## antipolar o-Hf$_{0.5}$Zr$_{0.5}$O$_{2}$ (011) film (Pbca, freestanding, 8 cation layers thick), indexing cell: 10.0 × 5.2 × 5.1 Å, cation order: alternating Hf/Zr planes, H$_{2}$O coverage: 3 per 73 Å² cell on each face
r2SCAN on r2SCAN+rVV10 geometries results
remark: not checked against measurements; sensitive to the arrangement of H
abs. face-to-face vacuum-level offset: 0.12 eV